DFT results

[r2SCAN+rVV10//rev-vdW-DF2] NH* on Al/Rh-terminated RhAl(110), slab area 1.01 × 10⁻¹⁴ cm² per cell (remark: not checked against measurements): mean reaction energy per adsorbate for forming the adlayer from NH3(g) and H2(g), at 1.0 nm⁻² = -0.29 eV, mean reaction energy per adsorbate for forming the adlayer from NH3(g) and H2(g), at 4.0 nm⁻² = -0.28 eV, mean reaction energy per adsorbate for forming the adlayer from NH3(g) and H2(g), at 5.9 nm⁻² = -0.26 eV, mean reaction energy per adsorbate for forming the adlayer from NH3(g) and H2(g), at 7.9 nm⁻² = -0.16 eV
[RPBE//rev-vdW-DF2] an adlayer of atomic N on W(110), 1.14 nm² cell: ΔE_f per adsorbate at 0.9 nm^-2 vs. N2(g), mean = -1.52 eV, ΔE_f per adsorbate at 5.3 nm^-2 vs. N2(g), mean = -1.53 eV, ΔE_f per adsorbate at 7.0 nm^-2 vs. N2(g), mean = -1.50 eV, ΔE_f per adsorbate at 8.8 nm^-2 vs. N2(g), mean = -1.35 eV, ΔE_f per adsorbate at 10.5 nm^-2 vs. N2(g), mean = -1.15 eV, ΔE_f per adsorbate at 12.3 nm^-2 vs. N2(g), mean = -0.93 eV
[rev-vdW-DF2] OH* on Al/Sc-terminated Al3Sc(111), slab area 1.16 × 10⁻¹⁴ cm² per cell (remark: not checked against measurements; the surface itself rearranges): mean reaction energy per adsorbate for forming the adlayer from H2O(g) and H2(g), at 14.6 nm⁻² = -1.33 eV
[RPBE//rev-vdW-DF2] Mo(321) slab with a N(CH3)2 adsorbate layer, slab area 1.11 × 10⁻¹⁴ cm² per cell: E_f/adsorbate (mean) at 0.9 per nm², gas references CH4, NH3 and H2 = 1.08 eV, E_f/adsorbate (mean) at 1.8 per nm², gas references CH4, NH3 and H2 = 1.07 eV, E_f/adsorbate (mean) at 2.7 per nm², gas references CH4, NH3 and H2 = 1.06 eV, E_f/adsorbate (mean) at 3.6 per nm², gas references CH4, NH3 and H2 = 1.25 eV, E_f/adsorbate (mean) at 4.5 per nm², gas references CH4, NH3 and H2 = 1.65 eV, E_f/adsorbate (mean) at 5.4 per nm², gas references CH4, NH3 and H2 = 2.07 eV
[rev-vdW-DF2] an adlayer of OH on Ni/Si-terminated NiSi(010) (axes b < a < c), 1.16 nm² cell (remark: not checked against measurements): mean reaction energy per adsorbate for forming the adlayer from H2O(g) and H2(g), at 0.9 nm⁻² = -1.20 eV, mean reaction energy per adsorbate for forming the adlayer from H2O(g) and H2(g), at 6.9 nm⁻² = -1.39 eV
[optB88-vdW//rev-vdW-DF2] an adlayer of CuCp on Cu(111), 0.9 nm² cell (remark: not checked against measurements; lies above a mixture of thinner and denser layers in rev-vdW-DF2): ΔE_f per adsorbate at 2.2 nm^-2 vs. Cu(s), CH4(g), H2(g), mean = 5.68 eV
[optB88-vdW//rev-vdW-DF2] layer of adsorbed I atoms on Mo/Si-terminated tetragonal MoSi2(110), slab area 1.25 × 10⁻¹⁴ cm² per cell (remark: not checked against measurements): ΔE_f per adsorbate at 0.8 nm^-2 vs. I2(g), mean = -1.80 eV, ΔE_f per adsorbate at 1.6 nm^-2 vs. I2(g), mean = -1.81 eV, ΔE_f per adsorbate at 2.4 nm^-2 vs. I2(g), mean = -1.80 eV, ΔE_f per adsorbate at 3.2 nm^-2 vs. I2(g), mean = -1.82 eV, ΔE_f per adsorbate at 4.0 nm^-2 vs. I2(g), mean = -1.82 eV, ΔE_f per adsorbate at 4.8 nm^-2 vs. I2(g), mean = -1.83 eV
[RPBE//rev-vdW-DF2] an adlayer of atomic Si on Si-terminated PtSi(011) (axes b < a < c), 1.58 nm² cell (remark: not checked against measurements; at best metastable in rev-vdW-DF2; lies above a mixture of thinner and denser layers in rev-vdW-DF2): mean reaction energy per adsorbate for forming the adlayer from SiH4(g) and H2(g), at 15.2 nm⁻² = 0.19 eV
[RPBE//rev-vdW-DF2] NH2-covered Si-terminated IrSi(011) (cell axes b < a < c), slab area 1.57 × 10⁻¹⁴ cm² per cell (remark: not checked against measurements; the surface itself rearranges): mean reaction energy per adsorbate for forming the adlayer from NH3(g) and H2(g), at 7.6 nm⁻² = -0.19 eV, mean reaction energy per adsorbate for forming the adlayer from NH3(g) and H2(g), at 10.2 nm⁻² = 0.05 eV, mean reaction energy per adsorbate for forming the adlayer from NH3(g) and H2(g), at 12.7 nm⁻² = 0.25 eV, mean reaction energy per adsorbate for forming the adlayer from NH3(g) and H2(g), at 13.3 nm⁻² = 0.32 eV
[rev-vdW-DF2] an adlayer of atomic P on Si-terminated Mo5Si3(110), 1.01 nm² cell (remark: not checked against measurements): mean reaction energy per adsorbate for forming the adlayer from PH3(g) and H2(g), at 1.0 nm⁻² = -1.35 eV, mean reaction energy per adsorbate for forming the adlayer from PH3(g) and H2(g), at 4.0 nm⁻² = -1.26 eV, mean reaction energy per adsorbate for forming the adlayer from PH3(g) and H2(g), at 6.0 nm⁻² = -1.12 eV, mean reaction energy per adsorbate for forming the adlayer from PH3(g) and H2(g), at 8.0 nm⁻² = -0.87 eV, mean reaction energy per adsorbate for forming the adlayer from PH3(g) and H2(g), at 11.9 nm⁻² = -0.60 eV, mean reaction energy per adsorbate for forming the adlayer from PH3(g) and H2(g), at 13.9 nm⁻² = -0.52 eV
[RPBE//rev-vdW-DF2] layer of adsorbed CH3CH(CH3)O on Si/Ti-terminated C54-phase TiSi2(131) (lattice parameters a < b < c), slab area 1.11 × 10⁻¹⁴ cm² per cell (remark: not checked against measurements; a forced packing, past saturation): E_f/adsorbate (mean) at 6.3 per nm², gas references CH4, H2O and H2 = 3.19 eV
[r2SCAN+rVV10//rev-vdW-DF2] NH2 adlayer on the Ru/Si-terminated RuSi(110) surface (CsCl structure), slab area 0.97 × 10⁻¹⁴ cm² per cell (remark: not checked against measurements; the surface itself rearranges): mean reaction energy per adsorbate for forming the adlayer from NH3(g) and H2(g), at 16.5 nm⁻² = 0.47 eV
[r2SCAN+rVV10//rev-vdW-DF2] atomic C adlayer on Rh(111), slab area 1.01 × 10⁻¹⁴ cm² per cell (remark: the surface itself rearranges; the slab's lower magnetic state isn't used): mean reaction energy per adsorbate for forming the adlayer from CH4(g) and H2(g), at 12.9 nm⁻² = 2.74 eV
[optB88-vdW//rev-vdW-DF2] P adlayer on the Al-terminated θ-CuAl2(001) surface, slab area 1.46 × 10⁻¹⁴ cm² per cell (remark: not checked against measurements; the surface itself rearranges; at best metastable in rev-vdW-DF2; may be far too high, as forms that rebuild the surface were set aside): mean reaction energy per adsorbate for forming the adlayer from PH3(g) and H2(g), at 14.4 nm⁻² = -0.39 eV
[RPBE//rev-vdW-DF2] adlayer of RuCp on Ru(10-11), slab area 1.59 × 10⁻¹⁴ cm² per cell (remark: not checked against measurements; a forced packing, past saturation): ΔE_f per adsorbate at 5.0 nm^-2 vs. Ru(s), CH4(g), H2(g), mean = 7.23 eV
[rev-vdW-DF2] adlayer of Cp on Sc/Si-terminated ScSi(010) (axes c < a < b), slab area 1.6 × 10⁻¹⁴ cm² per cell (remark: not checked against measurements; at best metastable in rev-vdW-DF2; a forced packing, past saturation): mean reaction energy per adsorbate for forming the adlayer from CH4(g) and H2(g), at 6.9 nm⁻² = 6.18 eV
[rev-vdW-DF2] adlayer of TaCp on Al-terminated Al3Ta(110), slab area 1.4 × 10⁻¹⁴ cm² per cell (remark: not checked against measurements; lies above a mixture of thinner and denser layers in rev-vdW-DF2): ΔE_f per adsorbate at 2.2 nm^-2 vs. Ta(s), CH4(g), H2(g), mean = 4.76 eV, ΔE_f per adsorbate at 3.6 nm^-2 vs. Ta(s), CH4(g), H2(g), mean = 4.99 eV
[RPBE//rev-vdW-DF2] an adlayer of NH on Co/Si-terminated CoSi2(110), 1.21 nm² cell (remark: not checked against measurements; the surface itself rearranges; the thin slab's top layer has slid): mean reaction energy per adsorbate for forming the adlayer from NH3(g) and H2(g), at 15.7 nm⁻² = 0.42 eV
[r2SCAN+rVV10//rev-vdW-DF2] Ir(211) slab with a CN adsorbate layer, slab area 1.09 × 10⁻¹⁴ cm² per cell (remark: the surface itself rearranges; may be far too high, as forms that rebuild the surface were set aside): E_f/adsorbate (mean) at 16.4 per nm², gas references CH4, NH3 and H2 = 3.65 eV
[rev-vdW-DF2] SiF* adlayer on Si-terminated ZrSi2(021) (cell axes c < a < b), slab area 0.92 × 10⁻¹⁴ cm² per cell (remark: not checked against measurements): E_f/adsorbate (mean) at 1.1 per nm², gas references HF, SiH4 and H2 = -1.96 eV, E_f/adsorbate (mean) at 4.4 per nm², gas references HF, SiH4 and H2 = -1.53 eV, E_f/adsorbate (mean) at 6.6 per nm², gas references HF, SiH4 and H2 = -1.44 eV, E_f/adsorbate (mean) at 8.7 per nm², gas references HF, SiH4 and H2 = -1.39 eV, E_f/adsorbate (mean) at 10.9 per nm², gas references HF, SiH4 and H2 = -1.32 eV, E_f/adsorbate (mean) at 14.2 per nm², gas references HF, SiH4 and H2 = -1.01 eV
[optB88-vdW//rev-vdW-DF2] Ni/NiAl(110) adlayer system with atomic Ni on the mixed Al/Ni termination, slab area 0.94 × 10⁻¹⁴ cm² per cell (remark: not checked against measurements; lies above a mixture of thinner and denser layers in rev-vdW-DF2): integral formation energy per adsorbate at 4.3 nm⁻², Ni(s) reference = 0.62 eV, integral formation energy per adsorbate at 8.5 nm⁻², Ni(s) reference = 0.42 eV, integral formation energy per adsorbate at 12.8 nm⁻², Ni(s) reference = 0.31 eV
[r2SCAN+rVV10//rev-vdW-DF2] an adlayer of SiH on Co(0001), 0.85 nm² cell (remark: not checked against measurements; lies above a mixture of thinner and denser layers in rev-vdW-DF2; its magnetic state may differ from rev-vdW-DF2's): mean reaction energy per adsorbate for forming the adlayer from SiH4(g) and H2(g), at 4.7 nm⁻² = -1.05 eV, mean reaction energy per adsorbate for forming the adlayer from SiH4(g) and H2(g), at 7.1 nm⁻² = -1.10 eV, mean reaction energy per adsorbate for forming the adlayer from SiH4(g) and H2(g), at 10.6 nm⁻² = -1.03 eV, mean reaction energy per adsorbate for forming the adlayer from SiH4(g) and H2(g), at 16.5 nm⁻² = -0.51 eV
[RPBE//rev-vdW-DF2] an adlayer of atomic Ti on Al-terminated Al3Ti(110), 1.4 nm² cell (remark: not checked against measurements; lies above a mixture of thinner and denser layers in rev-vdW-DF2; the program warned about an electronic state): integral formation energy per adsorbate at 2.9 nm⁻², Ti(s) reference = 0.39 eV, integral formation energy per adsorbate at 4.3 nm⁻², Ti(s) reference = 0.41 eV, integral formation energy per adsorbate at 12.9 nm⁻², Ti(s) reference = 0.24 eV, integral formation energy per adsorbate at 15.7 nm⁻², Ti(s) reference = 0.24 eV
[RPBE//rev-vdW-DF2] CH3CH(CH3)O* on Si/Ti-terminated Ti5Si3(0001), slab area 1.44 × 10⁻¹⁴ cm² per cell (remark: not checked against measurements; its magnetic state may differ from rev-vdW-DF2's): E_f/adsorbate (mean) at 2.1 per nm², gas references CH4, H2O and H2 = 1.02 eV